Simulation summary

| formula | case | theory | remark | result |
|---|---|---|---|---|
| initially bare rutile SnO2(110) surface at HF coverage of 3.1 nm⁻² | reaction HF(g) → HF(surface, split or whole), 1.29 nm² cell | HSE06//r2SCAN+rVV10 | not checked against measurements; sensitive to the slab's thickness | mean reaction energy (from zero up to this coverage) -1.90 eV; mean reaction energy (from 2.3 per nm² up to this coverage) -1.63 eV |
| clean NbN(100) surface after uptake of 1.3 H atoms/nm² | reaction H(g) → H(surface), 0.78 nm² cell | r2SCAN+rVV10 | not checked against measurements | mean reaction energy (from zero up to this coverage) -2.40 eV |
| clean In0.5Ga0.5As(110) surface after uptake of 2.7 Cl atoms/nm² | reaction 1/2 Cl2(g) → Cl(surface), 1.46 nm² cell | rev-vdW-DF2//r2SCAN+rVV10 | r2SCAN+rVV10 missed its lab check on metals; a rebuilt layer, which a real surface needn't reach; the alloy is an ordered stand-in | mean reaction energy (from zero up to this coverage) -1.83 eV; mean reaction energy (from 1.4 per nm² up to this coverage) -1.92 eV |
| initially bare Mo(211), after adsorbing 12.4 N per nm² | reaction N(g) → N(surface), 0.97 nm² cell | rev-vdW-DF2//r2SCAN+rVV10 | r2SCAN+rVV10 missed its lab check; a rebuilt layer, which a real surface needn't reach; r2SCAN+rVV10's magnetism here may be an artefact | mean reaction energy (from zero up to this coverage) -6.66 eV |
| (0001) face of 4H-SiC with one H on each top Si atom, after adsorbing 6.1 HF units per nm² | reaction HF(g) → HF(surface, split or whole), 0.98 nm² cell | (RPA+rSE)@PBEsol//r2SCAN+rVV10 | r2SCAN+rVV10 missed its lab check on metals; a rebuilt layer, which a real surface needn't reach; on the hexagonally stacked one of this polytype's two terraces | mean reaction energy (from zero up to this coverage) -1.11 eV |
| H-covered cubic TaN(100) at a coverage of 20.8 H atoms/nm², starting from the clean surface | reaction 1/2 H2(g) → H(surface), 0.77 nm² cell | RPBE//r2SCAN+rVV10 | not checked against measurements; a rebuilt layer, which a real surface needn't reach; r2SCAN+rVV10's magnetism here may be an artefact; the slab may be too thin; the starting surface has a lower form | mean reaction energy (from zero up to this coverage) -0.32 eV; mean reaction energy (from 15.6 per nm² up to this coverage) -0.37 eV |
| reconstructed clean C54-TiSi2(001) after adsorption of 23.0 F per nm² | reaction HF(g) → F(surface) + 1/2 H2(g), 1.57 nm² cell | RPBE//r2SCAN+rVV10 | not checked against measurements; a rebuilt layer, which a real surface needn't reach; r2SCAN+rVV10's magnetism here may be an artefact | mean reaction energy (from zero up to this coverage) -1.02 eV |
| rearranged form of amorphous Al2O3 with F, after replacing 3.6 O per nm² by 2 F each | reaction O(surface) + 2 HF(g) → 2 F(surface) + H2O(g), 1.11 nm² cell | HSE06//r2SCAN+rVV10 | not checked against measurements; a rebuilt layer, which a real surface needn't reach; one patch of a glass that a learned potential made | mean reaction energy (from 2.7 per nm² up to this coverage) -0.85 eV |
| hydroxylated, reconstructed tetragonal SrTiO3(001) with a SrO termination, twofold Sr-bridging OH and lattice OH, after adsorbing 1.7 HF per nm² | reaction HF(g) → HF(surface, split or whole), 1.21 nm² cell | HSE06//r2SCAN+rVV10 | not checked against measurements | mean reaction energy (from zero up to this coverage) -1.58 eV; mean reaction energy (from 0.8 per nm² up to this coverage) -1.63 eV |
| germanium (111) surface, fully hydrogen-terminated with one H per top Ge atom, after adsorbing 6.4 H per nm² | reaction H(g) → H(surface), 1.25 nm² cell | rev-vdW-DF2//r2SCAN+rVV10 | r2SCAN+rVV10 missed its lab check on metals; a rebuilt layer, which a real surface needn't reach | mean reaction energy (from zero up to this coverage) -2.19 eV |
| Si0.5Ge0.5(100)-(2×1), with one H on each dimer atom, after adsorbing 2.4 HCl per nm² | reaction HCl(g) → HCl(surface, split or whole), 1.23 nm² cell | (RPA+rSE)@PBEsol//r2SCAN+rVV10 | r2SCAN+rVV10 missed its lab check on metals; a rebuilt layer, which a real surface needn't reach; one random arrangement of the alloy | mean reaction energy (from zero up to this coverage) -1.00 eV |
| siloxane-bridged (0001) surface of α-quartz SiO2, initially bare, after substitution of 2 Cl for each of 0.7 O atoms per nm² | reaction O(surface) + 2 HCl(g) → 2 Cl(surface) + H2O(g), 1.44 nm² cell | rev-vdW-DF2//r2SCAN+rVV10 | not checked against measurements; a rebuilt layer, which a real surface needn't reach | mean reaction energy (from zero up to this coverage) -0.18 eV |